Simulation summary

Q: What does r²SCAN give for Sn2Al3RuLa3 in #189?
A: The Bader partial charge averaged over La sites is 1.35 e, the Bader partial charge averaged over Ru sites is -2.21 e, the Bader partial charge averaged over Al sites is 0.44 e and the Bader partial charge averaged over Sn sites is -1.57 e.

Task: estimate the r²SCAN result for Au4Cu in #139.
Answer: Bader partial charge averaged over Cu sites 0.39 e and Bader partial charge averaged over Au sites -0.10 e

Task: estimate the r²SCAN result for TiBaS3 in #36.
Answer: Bader partial charge averaged over Ba sites 1.57 e, Bader partial charge averaged over Ti sites 1.82 e and Bader partial charge averaged over S sites -1.13 e

Task: estimate the r2SCAN+U result for Cr3O4 in #141.
Answer: Bader partial charge averaged over Cr sites 1.72 e and Bader partial charge averaged over O sites -1.29 e